DFT results

Task: estimate the DFT (r2SCAN) result for a Co<sub>2</sub>Be(105) slab (I4/mmm).
Answer: specific surface energy 2.7 J/m²